LAK on r²SCAN geometries run on amorphous Ga-Zn oxide (Ga:Zn = 1:1), O atom (bonded to 1 Ga and 2 Zn at 1.83 to 1.97 Å) (the higher in coupling of 2 such), defect-free, quenched sample 1 (remark: such values missed their lab check; a learned potential made the glass) finished: C_Q(¹⁷O) = 3.82 MHz
r²SCAN run on fcc Cu Σ5 (001) twist grain boundary containing Zr, A = 0.64 nm² per solute (remark: only its sign was checked against measurements) finished: Rice-Wang embrittlement energy per solute atom, signed negative for embrittlers and positive for cohesion enhancers, solute at its lowest-energy site on either fracture surface = 0.48 eV, change in work of separation per unit area (solute at its most stable site on either fracture surface) = 0.12 J/m^2
transition-state theory on ωB97M-V//r²SCAN+rVV10 run on non-crystalline Si3N4 with 4.3 surface NH2 and 4.3 surface NH per square nanometer, reaction [CHO2]* + Mo(CO)6 → [CHO2]Mo(CO)5* + CO at a full inhibitor layer of HCOOH (bound by HCOOH + NH2* → CHO2* + NH3; 4.3 per nm²), less one molecule per cell,, 10 Pa gas pressure, 1.16 nm² cell (remark: not checked against measurements; its edge-sharing tetrahedra may be unusually reactive; one patch of a glass that a learned potential made; the slab has a lower form; with estimated vibrations) finished: Arrhenius parameter E_a for the rate constant from the adsorbed state at 250 °C = 1.26 eV, log10(k/s⁻¹) from the adsorbed state at 250 °C = 1.2, log10 of the reverse rate constant in s⁻¹ at 250 °C = 6.6, Arrhenius activation energy for desorption of the gaseous product at 250 °C = 0.15 eV, 250 °C desorption rate constant of the gaseous product, as log10(k/s⁻¹) = 12.9, log10 γ (γ = reaction probability per collision) at 250 °C = -9.5
GGA-PBEsol run on Ta2N [P-3m1], random substitution of tantalum by aluminum, 3.0 defects per 100 lattice sites, i.e. 5% of the Ta sublattice finished: g(E_F), electronic density of states per atom at the Fermi level = 0.38 states/(eV atom)
r²SCAN on HSE06 geometries run on bixbyite Y2O3, yttrium-site vacancy (V_Y), charge +1, spin 1, on the Y site with 6 O at a mean 2.28 Å, about C1 symmetry, nucleus: O with 3 Y at 2.15 to 2.23 Å, 3.14 Å from the atom with the most spin (remark: the state is in doubt; the sign means little, as η is near 1) finished: eQV_zz/h at the ¹⁷O nucleus = 1.49 MHz
r²SCAN run on polar orthorhombic (Pca21) Hf0.25Zr0.75O2 with Ge on 3.12% of the cation sites, stress-free, one quasi-random Zr24Hf7GeO64 cell finished: one third of the trace of the static dielectric tensor at fixed strain = 25.3, static relative permittivity ε_r along the long axis a at constant strain = 21.0, b-axis static k value at fixed strain = 27.7, ε_cc(0) at fixed strain, c being the polar axis = 27.3
LDA on r²SCAN+rVV10 geometries run on 180° polarization domain wall on the (010) plane of orthorhombic HfO2 (space group No. 29, Pca2_1), with the tetragonal pattern reversed and the polar layers in register, which is locally Pbca, strained across the polar axis by -3% along a and 0% along b (remark: not checked against measurements) finished: areal energy density of the domain wall = -53.6 mJ/m², barrier for the whole domain wall to move one step, with oxygen crossing the cation plane = 268.1 mJ/m²
transition-state theory on rev-vdW-DF2//r²SCAN+rVV10 run on amorphous Al2O3 surface with an OH density of 7.2 nm⁻², reaction Mo(C6H6)2 → Mo(C6H6)* + C6H6 at a full inhibitor layer of acetic acid (bound by AcOH + OH* → C2H3O2* + H2O; 5.4 per nm²), 10 Pa gas pressure, 1.11 nm² cell (remark: not checked against measurements; a structure isn't fully relaxed; from a constrained structure, not a true saddle; one patch of a glass that a learned potential made; the reference layer relaxed to a lower form; the separated products may be too high; the slab has a lower form; the true top may be higher; with estimated vibrations) finished: log₁₀ of the net reaction rate per surface site (s⁻¹) at 150 °C, side reactions ignored = -40.6, log₁₀ of the net reaction rate per surface site (s⁻¹) at 250 °C, side reactions ignored = -32.6, log₁₀ of the net reaction rate per surface site (s⁻¹) at 350 °C, side reactions ignored = -27.2
scalar-relativistic CCSD(T) run on neutral Lu atom interacting with a neutral Os atom in vacuum, head-on impact, CM-frame energies, lowest electronic state obtained (remark: not checked against measurements; lacks spin-orbit coupling, which matters here; less sure, as one determinant describes the pair poorly) finished: internuclear separation at closest approach for E = 1 eV = 1.789 Å, internuclear separation at closest approach for E = 3 eV = 1.721 Å
r²SCAN+rVV10 run on ZrO2 in the polar orthorhombic Pca2_1 structure with Al replacing 6.25% and Ce replacing 3.12% of the cations, charge-balanced by vacancies on 1.56% of the O sites, stress-free, single Zr29Al2CeO63 special quasirandom structure, collective polarization reversal through the Pbcm intermediate with oxygen crossing the cation planes finished: average relative displacement of anions and cations on polarization reversal = 0.818 Å, anion effective charge Z_eff averaged over its displacement = -2.03 e
r²SCAN run on H_i in a melt-quenched a-InGaZnO4 model, dT/dt = -3 K/ps during the quench, charge -1, as a hydroxyl whose O is bonded to Ga at 1.96 Å, In at 2.40 Å, In at 2.53 Å, In at 2.57 Å, with the next O 1.47 Å from H (remark: a learned potential made the glass; this method's wavenumbers just missed their lab check) finished: harmonic O–H bond-stretching wavenumber = 2501 cm⁻¹, oxygen–hydrogen bond length = 1.026 Å, net charge on H by Bader partitioning = 0.62 e
GGA-PBEsol run on a-SiO2 (4.1 OH/nm²), band of the rock of CH3 bonded to N (mixed with the antisymmetric N-C stretch of CH3 bonded to N; the 4th highest in wavenumber of 4 such; one mode per cell) at the reacting site before the step O-H* + O-SiMe2(NMe2)* → (O)2SiMe2* + HNMe2 (earlier: SiMe2(NMe2)2 binds at O-H and loses NMe2 as HNMe2), cell area 1.5 nm² (remark: not checked against measurements; one small patch, and a learned potential made the glass) finished: absolute IR intensity A per cell (E-field perpendicular to the surface) = 29 km/mol
DD-RSH-CAM run on h-BN [P63/mmc], lithium at the boron position (Li_B) finished: acceptor level (0/-) above E_v = 3.15 eV, acceptor level (0/-) below E_c = 3.58 eV, double acceptor level (-/2-) above E_v = 3.92 eV, double acceptor level (-/2-) below E_c = 2.81 eV
r²SCAN run on amorphous In-Ga-Zn oxide (In:Ga:Zn = 4:1:1), Zn atom (bonded to 4 O and 1 H; to 4 O without the defect; 2.01 Å from the defect) at interstitial H (charge -1; as H on metal; nearest metals In at 1.9 Å, Zn at 2.0 Å, In at 2.0 Å, Ga at 3.2 Å and In at 3.5 Å) (remark: not checked against measurements; a learned potential made the glass; usually not the lowest form at this charge; without the cell's charged background, about 0.2 eV higher per unit of positive charge; with the core hole its sign may differ) finished: ΔE_B(Zn 1s, initial state) with respect to the pristine-film Zn average = -0.03 eV, initial-state chemical shift of the Zn 1s XPS binding energy from the same atom's defect-free value = 0.01 eV
G0W0@r²SCAN + r²SCAN relaxation energies run on hexagonal La2O3 [P-3m1], W on La's site (remark: spin-orbit coupling matters here, and is left out; less sure for a partly filled d or f shell; r2SCAN misplaces the host's 4f levels; a charge may not be stable; the host's gap may be too narrow; not converged with the cell's size; not checked against measurements) finished: triple acceptor level (2-/3-) above E_v = 4.67 eV
scalar-relativistic PBE0 run on neutral Zn atom interacting with a neutral Ag atom in vacuum, most stable electronic state found, E = 0 for the dissociated atoms (remark: not checked against measurements) finished: energy relative to the separated atoms at R = 0.3 Å = 8813.2 eV, energy relative to the separated atoms at R = 0.35 Å = 5906.4 eV, energy relative to the separated atoms at R = 0.4 Å = 4109.1 eV, energy relative to the separated atoms at R = 0.45 Å = 2966.8 eV, energy relative to the separated atoms at R = 0.5 Å = 2131.9 eV, energy relative to the separated atoms at R = 0.6 Å = 1119.6 eV
ωB97M-V/C-PCM//B3LYP-D4 run on aqueous reaction of H3PO4 plus H3O⁺ with B(OH)2-OSi(OH)3 (a cluster representing borosilicate glass) that breaks the B-O bond, microsolvated by 3 additional H2O, c(preassociated etchant) = 1 mol/L, associative path (remark: this method missed its lab check; in ωB97M-V/SMD it lies below a neighboring minimum, so is no barrier from that side) finished: relative free energy of the second transition structure (H transfer) at 25 °C, with the sum of the isolated reactants set to zero = 61.3 kJ mol⁻¹, ΔG‡ for B-O bond cleavage via TS3 measured from the separated reactants at 25 °C = 54.7 kJ mol⁻¹
RPBE run on hcp Co [P63/mmc], cobalt vacancy migration, path: a nearest-neighbour hop in the basal plane (remark: this method missed its lab check) finished: lowest eigenvalue of the saddle-point elastic dipole tensor relative to the orientation-averaged ground state (positive for lattice expansion) = -1.6 eV, ΔP_2 (ΔP_1 ≤ ΔP_2 ≤ ΔP_3), principal values of the saddle-point elastic dipole minus the orientation-averaged ground-state dipole, positive = expansive = 2.0 eV, largest principal value of the saddle-point elastic dipole tensor relative to the orientationally averaged ground-state dipole tensor (positive for lattice expansion) = 5.6 eV
r²SCAN+rVV10 run on Ga-doped m-Hf0.5Zr0.5O2 (P21/c), 6.25 cat% Ga, with 1.56% compensating O vacancies, polar-phase (111) in-plane lattice, ε_∥ = +3%, this phase in its lowest-energy epitaxial orientation, single quasirandom Hf15Zr15Ga2O63 supercell finished: crystal density = 7.971 g/cm^3, effective polar optical phonon frequency = 318 cm⁻¹
r²SCAN run on a-In-Ga-O (cation ratio In:Ga = 1:5), Ga atom (bonded to 4 O; 3.00 Å from the defect) at an O vacancy holding one H (charge -1; as H on metal; the missing O was bonded to 3 Ga; nearest metals Ga at 1.6 Å, In at 1.8 Å, Ga at 2.1 Å, Ga at 3.1 Å and Ga at 3.4 Å) (remark: not checked against measurements; a learned potential made the glass; metals trap two of the electrons, and in HSE06 such forms are almost never as stable as charge +1; without the cell's charged background, about 0.2 eV higher per unit of positive charge; with the core hole its sign may differ) finished: ΔE_B(Ga 1s, initial state) with respect to the pristine-film Ga average = -0.34 eV, initial-state chemical shift of the Ga 1s XPS binding energy from the same atom's defect-free value = -0.47 eV
LAK on r²SCAN geometries run on a-In-Ga-O (cation ratio In:Ga = 3:1), O atom (bonded to 3 In and 1 Ga; 2.74 Å from the defect) at an O vacancy holding one H (charge -1; as H on metal; the missing O was bonded to 3 In and 1 Ga; nearest metals In at 2.0 Å, Ga at 2.1 Å, In at 2.5 Å, In at 3.3 Å and In at 3.6 Å) (remark: such values missed their lab check; a learned potential made the glass; it may ionize in a larger cell; metals trap two of the electrons, and in HSE06 such forms are almost never as stable as charge +1; includes a lasting rearrangement of the glass) finished: C_Q(¹⁷O) = 1.99 MHz
r²SCAN run on In-substituted Si3Ge (P-4m2, 0.694% of Si atoms replaced, dopant density 2.5×10²⁰ cm⁻³), ordered alloy, periodic array of neutral dopants, site beside 2 Si and 2 Ge, at the undoped r2SCAN lattice, site symmetry mm2 (remark: the same calculation in HSE06 missed its lab check; another form is close in energy, and other methods may prefer it) finished: relative spin-orbit correction to the hole conductivity mass (host bands held rigid, equal hole density) = 11 %
rev-vdW-DF2 run on SiF3 adsorbate on a Mo/Si-terminated (110) slab of tetragonal MoSi2 (remark: this method missed its lab check) finished: formation energy referenced to gas-phase HF, SiH4 and H2 = -4.89 eV
harmonic transition-state theory on optB88-vdW//rev-vdW-DF2 run on surface reaction cyclo[C(CH2CH3)CH2CH2CH2CH](ads) → cyclo[C(CH2CH3)CH2CH2CHCH](ads) + H(ads) on Ru(0001) (remark: the same calculation in rev-vdW-DF2 missed its lab check on barriers) finished: log10(k_1/s⁻¹), forward step, T = 200 °C = 11.0, log10(k_1/s⁻¹), forward step, T = 300 °C = 11.4, log10(k_1/s⁻¹), forward step, T = 400 °C = 11.6, log10 k_b (s⁻¹ per site, unit coverages) at 300 °C = 7.0, log10 of the reactive sticking coefficient at 300 °C = 0.0